Task: estimate the r2SCAN ΔSCF result for an In atom (with a share of the trapped electrons; neighbours O at 2.13, 2.25, 2.26 and 2.40 Å; nearest metal In at 2.89 Å; 1.94 Å from the defect) at an O vacancy with one H 3.7 Å away (charge -1; as H on metal; the missing O was bonded to 3 In; the metals nearest to the vacant site are In at 1.9 Å, In at 2.0 Å, In at 2.4 Å, In at 2.7 Å and Zn at 4.0 Å) in a-In-Zn-O (cation ratio In:Zn = 5:1) (remark: not checked against measurements; a learned potential made the glass; the structure isn't a minimum in HSE06; it may ionize in a larger cell; metals trap two of the electrons, and in HSE06 such forms are almost never as stable as charge +1; without the cell's charged background, about 0.2 eV higher per unit of positive charge).
Answer: indium 3d core-level binding energy minus its mean value in the film without defects -0.38 eV

Q: What does HSE06 ΔSCF on r2SCAN geometries give for an In atom (neighbours O at 2.04, 2.08, 2.10 and 2.12 Å; nearest metal Zn at 3.16 Å; 3.95 Å from the defect) at an O vacancy (charge +2; the missing O was bonded to 3 Ga; nearest metals Ga at 1.6 Å, Ga at 2.1 Å, Ga at 2.7 Å, Ga at 2.7 Å and In at 3.2 Å) in amorphous InGaZnO4 (cooled at 3 K/ps) (remark: not checked against measurements; a learned potential made the glass; includes a lasting rearrangement of the glass; without the cell's charged background, about 0.2 eV higher per unit of positive charge)?
A: The indium 3d core-level binding energy minus its mean value in the film without defects is 0.33 eV.

Task: estimate the r2SCAN ΔSCF result for an In atom (with a share of the trapped electrons; neighbours O at 2.06, 2.15 and 2.15 Å; nearest metal Ga at 2.57 Å; 1.32 Å from the defect) at an O vacancy (charge 0; the missing O was bonded to 1 In and 2 Ga; nearest metals In at 1.3 Å, Ga at 1.6 Å, In at 3.5 Å, Ga at 3.5 Å and Ga at 3.5 Å) in a-In-Ga-O (cation ratio In:Ga = 1:1) (remark: not checked against measurements; a learned potential made the glass; includes a lasting rearrangement of the glass).
Answer: indium 3d core-level binding energy minus its mean value in the film without defects -0.07 eV

Q: What does HSE06 ΔSCF on r2SCAN geometries give for an In atom (with a share of the trapped electrons; neighbours O at 2.13, 2.14, 2.17 and 2.19 Å; nearest metal In at 2.72 Å; 1.77 Å from the defect) at an O vacancy (charge 0; the missing O was bonded to 3 In; nearest metals In at 1.8 Å, In at 2.0 Å, In at 2.5 Å, Zn at 3.4 Å and Ga at 3.5 Å) in amorphous phase of In-Ga-Zn-O with 2:3:1 cation stoichiometry (remark: not checked against measurements; a learned potential made the glass)?
A: The indium 3d core-level binding energy minus its mean value in the film without defects is -0.12 eV.